Q: What does optB88-vdW give for HfAg3 in P4/nmm (remark: doubtful: it includes the strain energy of another functional's geometry)?
A: The formation energy from the elements is -0.04 eV per atom.